Simulation summary

With LC-ωPBE-D3(BJ)/SMD//B3LYP-D4, we obtain for the aqueous cleavage of the Si-O bond of Si(OSiH3)2Cl-OSiH3 (a cluster model of SiO2) by water (helped by H3PO4) (3 further explicit waters, etchant at 1 mol/L, associative path) (remark: this method missed its lab check; a structure keeps a stray imaginary mode) a ΔG(TS2, 2 H transfers) vs. separated reactants at 25 °C of 65.3 kJ mol⁻¹.
Calculations on the aqueous cleavage of the Si-N bond of SiH(OH)2-NHSiH3 (a cluster model of silicon nitride) by H2PO4⁻ (3 further explicit waters, etchant at 1 mol/L, associative path) with r2SCAN-D4/SMD//B3LYP-D4 (remark: this method missed its lab check; no saddle was found, so a constrained structure stands in for it; in ωB97M-V/SMD it lies below a neighboring minimum, so is no barrier from that side) yield a relative free energy of TS2 at 25 °C (Si-N cleavage, separated reactants taken as zero) of -6.0 kJ mol⁻¹.
Calculations on the B-O bond of BF2-OSi(OH)3 (model cluster of borosilicate glass) cleaved in water by two HF units (1 M pre-complexed etchant, +3 explicit H2O, associative route) with LC-ωPBE-D3(BJ)/SMD//B3LYP-D4 (remark: this method missed its lab check; in ωB97M-V/SMD it lies below a neighboring minimum, so is no barrier from that side) yield a ΔG(TS2, 2 H transfers) vs. separated reactants at 25 °C of -27.3 kJ mol⁻¹.
With r2SCAN-D4/SMD//B3LYP-D4, we obtain for Si-Ge bond breaking by H2O, with assistance from H3PO4, in the water-solvated SiH2(OH)-GeH3 cluster model of SiGe (3 extra explicit H2O, [etchant] = 1 M, direct route, no adduct) (remark: this method missed its lab check; in ωB97M-V/SMD it lies below a neighboring minimum, so is no barrier from that side) a free energy of the hydrogen-transfer transition state TS2 with respect to the isolated reactants at 25 °C of 53.0 kJ mol⁻¹.
Calculations on HF-induced splitting of Ge(SiH3)3-OH (SiGe model cluster) at its Ge–O bond with H3O⁺ as co-reactant under aqueous conditions (1 M pre-complexed etchant, +3 explicit H2O, associative route) with r2SCAN-D4/SMD//B3LYP-D4 (remark: this method missed its lab check; in ωB97M-V/SMD it lies below a neighboring minimum, so is no barrier from that side) yield a free energy of the hydrogen-transfer transition state TS2 with respect to the isolated reactants at 25 °C of 13.0 kJ mol⁻¹.
With ωB97M-V/SMD//B3LYP-D4, we obtain for hydrolytic cleavage of the silicon–oxygen bond of the SiO2 model compound Si(OSiH3)(OH)2-OSiH3 by H2O in an aqueous medium (neat H₂O, associative path, 2 added explicit H₂O) (remark: this method missed its lab check; in ωB97M-V/SMD it lies below a neighboring minimum, so is no barrier from that side) a free energy of the hydrogen-transfer transition state TS2 with respect to the isolated reactants at 25 °C of 88.4 kJ mol⁻¹ and a TS3 free energy relative to infinitely separated reactants (Si–O scission with 2 H transfers, T = 25 °C) of 89.8 kJ mol⁻¹.
Calculations on the aqueous cleavage of the Si-Si bond of SiH2(SiH3)-SiH3 (a cluster model of silicon) by water (6 further explicit waters, in pure water, direct path with no adduct) with ωB97M-V/C-PCM//B3LYP-D4 (remark: this method missed its lab check; in ωB97M-V/SMD it lies below a neighboring minimum, so is no barrier from that side) yield a free energy of the hydrogen-transfer transition state TS2 with respect to the isolated reactants at 25 °C of 118.7 kJ mol⁻¹.
Calculations on HO2⁻-mediated Ge–Ge bond oxidation of the Ge model cluster Ge(OH)F2–GeH3 in water (stepwise oxidative pathway, 1 M etchant, 3 added explicit waters) with ωB97M-V/C-PCM//B3LYP-D4 (remark: this method missed its lab check; probably too high, as this functional overestimates saddles with a long O-O bond) yield a Gibbs energy of the second transition state relative to the separated reactants (Ge-O forms and O-O breaks, 25 °C) of 20.9 kJ/mol.
Calculations on the aqueous cleavage of the Si-Sn bond of SiH2(OH)-SnH3 (a cluster model of SiGeSn) by HF2⁻ (3 further explicit waters, etchant at 1 mol/L, associative path) with DLPNO-CCSD(T)/CBS//B3LYP-D4 plus ωB97M-V/SMD solvation (remark: this method missed its lab check; in ωB97M-V/SMD it lies below a neighboring minimum, so is no barrier from that side) yield a relative free energy of TS2 at 25 °C (Si-Sn cleavage, separated reactants taken as zero) of 26.5 kJ mol⁻¹ and a ΔG(isolated reactants → H-transfer TS4) at 25 °C of -6.2 kJ mol⁻¹.
With r2SCAN-D4/SMD//B3LYP-D4, we obtain for the aqueous cleavage of the Si-N bond of SiF3-NHSiF3 (a cluster model of silicon nitride) by acid hydrolysis with H3O⁺ (3 further explicit waters, etchant at 1 mol/L, associative path) (remark: this method missed its lab check; in ωB97M-V/SMD it lies below a neighboring minimum, so is no barrier from that side; probably too high, as the hydronium must stay beside the bond) a free energy of the hydrogen-transfer transition state TS2 with respect to the isolated reactants at 25 °C of 28.6 kJ mol⁻¹.
Calculations on the wet-etch step in which H3PO4 in water breaks the Si-O bond of the SiO2 cluster model Si(OH)3-OSiH3 (no additional explicit H2O molecules, 1 mol/L etchant, associative route) with ωB97M-V/C-PCM//B3LYP-D4 (remark: this method missed its lab check; in ωB97M-V/SMD it lies below a neighboring minimum, so is no barrier from that side) yield a relative free energy of TS2 at 25 °C (Si-O cleavage, separated reactants taken as zero) of 54.3 kJ mol⁻¹.
With ωB97M-V/C-PCM//B3LYP-D4, we obtain for hydrolytic Si–N scission by the acid H3O⁺(aq) in a Si(NH2)3-NH2 cluster representing silicon nitride (associative pathway, 4 additional explicit waters, etchant concentration 1 mol/L) (remark: this method missed its lab check; in ωB97M-V/SMD it lies below a neighboring minimum, so is no barrier from that side) a free energy of the hydrogen-transfer transition state TS2 with respect to the isolated reactants at 25 °C of -21.6 kJ mol⁻¹ and a TS3 Gibbs energy vs. free reactants (2 H transfers, 25 °C) of -16.7 kJ mol⁻¹.
Calculations on the aqueous cleavage of the Al-O bond of Al(OH)2(H2O)-OSi(OH)3 (a cluster model of a silicate of Al) by acetic acid (3 further explicit waters, etchant at 1 mol/L, a path on which the metal first binds the new group) with ωB97M-V/SMD//B3LYP-D4 (remark: this method missed its lab check; in ωB97M-V/SMD it lies below a neighboring minimum, so is no barrier from that side; includes the metal's uptake of water; the metal may hold too few waters; forms with a further bridge, which can be much lower, were left out) yield a free energy of the hydrogen-transfer transition state TS2 with respect to the isolated reactants at 25 °C of -6.8 kJ mol⁻¹.
Calculations on the wet chemical oxidation of the Ge-Si bond in SiGe (cluster model Ge(OH)F2-SiH3) by aqueous H2O2 (stepwise oxidative pathway, 1 M etchant, 3 added explicit waters) with PBE0-D3(BJ)/SMD//B3LYP-D4 (remark: this method missed its lab check; in ωB97M-V/SMD it lies below a neighboring minimum, so is no barrier from that side) yield a free energy of the hydrogen-transfer transition state TS2 with respect to the isolated reactants at 25 °C of -24.0 kJ mol⁻¹.
With LC-ωPBE-D3(BJ)/SMD//B3LYP-D4, we obtain for the aqueous cleavage of the Si-Si bond of SiF-Si at a corner of a ten-atom cage cut from silicon and capped with H, as on a (111) face (a cluster model of silicon) by acid hydrolysis with H3O⁺ (associative pathway, 3 additional explicit waters, etchant concentration 1 mol/L) (remark: this method missed its lab check; no saddle was found, so a constrained structure stands in for it; probably too high, as the hydronium must stay beside the bond) a ΔG(TS2) vs. separated reactants (Si-Si breaks, H transfer, 25 °C) of 185.9 kJ mol⁻¹.
With PBE0-D3(BJ)/SMD//B3LYP-D4, we obtain for the splitting of Sn(OH)F2-OSn(OH)3 (SnO2 model cluster) at the Sn–O bond by H2O2 (its O–O bond remaining unbroken) under aqueous conditions (3 additional explicit H₂O, etchant at 1 mol L⁻¹, path starting with binding of the new group at the metal center) (remark: this method missed its lab check; no saddle was found, so a constrained structure stands in for it; includes the metal's uptake of water; the metal may hold too few waters; forms with a further bridge, which can be much lower, were left out) a ΔG(TS2, Sn–O cleavage + H transfer) vs. separated reactants at 25 °C of -61.3 kJ mol⁻¹.
With ωB97M-V/SMD//B3LYP-D4, we obtain for the aqueous oxidation of the Cd-Se bond of Cd(OH)(H2O)2-SeH (a cluster model of CdSe) by Br2 (3 further explicit waters, etchant at 1 mol/L, multistep oxidation) (remark: this method missed its lab check; no saddle was found, so a constrained structure stands in for it; in ωB97M-V/SMD it lies below a neighboring minimum, so is no barrier from that side; includes the metal's uptake of water; the metal may hold too few waters) a G_rel of the second TS (Br–Br bond rupture, 25 °C, zero at the isolated reactants) of -57.0 kJ mol⁻¹.
With r2SCAN-D4/SMD//B3LYP-D4, we obtain for the NH3-assisted reaction of H2O with Si(SiH3)2(OH)-H (Si cluster model) that breaks the Si–H bond in aqueous solution (associative pathway, 3 additional explicit waters, etchant concentration 1 mol/L) (remark: this method missed its lab check; no saddle was found, so a constrained structure stands in for it) a relative free energy of TS2 at 25 °C (Si-H cleavage, separated reactants taken as zero) of 58.7 kJ mol⁻¹.
With ωB97M-V/C-PCM//B3LYP-D4, we obtain for the aqueous cleavage of the Si-Br bond of Si(SiH3)3-Br (a cluster model of silicon after a halogen's etch) by F⁻ (2 further explicit waters, etchant at 1 mol/L, associative path) (remark: this method missed its lab check; no saddle was found, so a constrained structure stands in for it) a relative free energy of TS2 at 25 °C (Si-Br cleavage, separated reactants taken as zero) of -64.3 kJ mol⁻¹.
With LC-ωPBE-D3(BJ)/SMD//B3LYP-D4, we obtain for the Si-Si bond of the SiGe cluster model Si(OH)3-Si(SiH3)(GeH3)2 undergoing oxidation by peroxyacetic acid in aqueous solution (stepwise oxidative pathway, 1 M etchant, 3 added explicit waters) (remark: this method missed its lab check; in ωB97M-V/SMD it lies below a neighboring minimum, so is no barrier from that side) a free energy of the hydrogen-transfer transition state TS2 with respect to the isolated reactants at 25 °C of 60.2 kJ mol⁻¹.
Calculations on Si–Ge bond cleavage in Si(GeH3)(OH)2-GeH3 (a cluster model of SiGe) by OH⁻ in aqueous solution (no additional explicit H2O molecules, 1 mol/L etchant, associative route) with r2SCAN-D4/SMD//B3LYP-D4 (remark: this method missed its lab check; in ωB97M-V/SMD it lies below a neighboring minimum, so is no barrier from that side; with so few waters the separated reactants lie too high, so the etchant seems too reactive) yield a relative free energy of TS2 at 25 °C (Si-Ge cleavage, separated reactants taken as zero) of -62.9 kJ mol⁻¹.
Calculations on the aqueous cleavage of the Si-O bond of Si(NH2)2(OH)-OSiH3 (a cluster model of silicon oxynitride) by HF with HCl (3 further explicit waters, etchant at 1 mol/L, its parts already together, associative path) with ωB97M-V/C-PCM//B3LYP-D4 (remark: this method missed its lab check; in ωB97M-V/SMD it lies below a neighboring minimum, so is no barrier from that side) yield a free energy of the hydrogen-transfer transition state TS2 with respect to the isolated reactants at 25 °C of -50.3 kJ mol⁻¹, a G_rel (TS5, H transfer, 25 °C, zero at separated reactants) of -97.2 kJ mol⁻¹ and a Gibbs free energy of TS6 relative to separated reactants (H transfer, 25 °C) of -84.9 kJ mol⁻¹.
With PBE0-D3(BJ)/SMD//B3LYP-D4, we obtain for the aqueous cleavage of the Si-Si bond of SiH(OH)-SiH2 in the ring SiH(OH)(SiH2)5 (a cluster model of amorphous silicon) by F⁻ (associative pathway, 3 additional explicit waters, etchant concentration 1 mol/L) (remark: this method missed its lab check; no saddle was found, so a constrained structure stands in for it) a G_rel of the second TS (Si–Si bond rupture, 25 °C, zero at the isolated reactants) of 51.9 kJ mol⁻¹.
With LC-ωPBE-D3(BJ)/SMD//B3LYP-D4, we obtain for the aqueous cleavage of the Si-O bond of Si(OSi(OH)3)2F-OSi(OH)3 (a cluster model of SiO2) by OH⁻ (associative pathway, 3 additional explicit waters, etchant concentration 1 mol/L) (remark: this method missed its lab check; in ωB97M-V/SMD it lies below a neighboring minimum, so is no barrier from that side) a free energy of the hydrogen-transfer transition state TS2 with respect to the isolated reactants at 25 °C of 0.7 kJ mol⁻¹.
Calculations on the hydrolytic splitting of the Ge–Ge bond of the Ge model cluster Ge(GeH3)3-GeH3 in water with the help of H3PO4 (3 extra explicit H2O, [etchant] = 1 M, direct route, no adduct) with r2SCAN-D4/SMD//B3LYP-D4 (remark: this method missed its lab check; in ωB97M-V/SMD it lies below a neighboring minimum, so is no barrier from that side) yield a free energy of the hydrogen-transfer transition state TS2 with respect to the isolated reactants at 25 °C of 150.6 kJ mol⁻¹.
Calculations on aqueous-phase H2F3⁻ attack cleaving the B–O linkage of a B(OH)F-OSi(OH)3 cluster representing borosilicate glass (associative pathway, 3 additional explicit waters, etchant concentration 1 mol/L) with ωB97M-V/C-PCM//B3LYP-D4 (remark: this method missed its lab check; no saddle was found, so a constrained structure stands in for it) yield a G(TS2) − ΣG(isolated reactants) for B–O bond breaking with 2 H transfers at 25 °C of 22.4 kJ mol⁻¹.
With LC-ωPBE-D3(BJ)/SMD//B3LYP-D4, we obtain for hydrolytic cleavage of the silicon–oxygen bond of the SiO2 model compound Si(OSiH3)(OH)2-OH by H2O in an aqueous medium (neat H₂O, associative path, 3 added explicit H₂O) (remark: this method missed its lab check; in ωB97M-V/SMD it lies below a neighboring minimum, so is no barrier from that side) a ΔG(TS2, 2 H transfers) vs. separated reactants at 25 °C of 79.4 kJ mol⁻¹ and a TS3 Gibbs energy vs. free reactants (2 H transfers, 25 °C) of 81.1 kJ mol⁻¹.
Calculations on the aqueous cleavage of the Si-Si bond of SiF2-Si on an edge of a ten-atom cage cut from silicon and capped with H, as on a (100) face (a cluster model of silicon) by F⁻ with NH4⁺ (3 further explicit waters, etchant at 1 mol/L, its parts already together, associative path) with r2SCAN-D4/SMD//B3LYP-D4 (remark: this method missed its lab check; no saddle was found, so a constrained structure stands in for it; in ωB97M-V/SMD it lies below a neighboring minimum, so is no barrier from that side) yield a G_rel of the second TS (Si–Si bond rupture, 25 °C, zero at the isolated reactants) of 37.0 kJ mol⁻¹.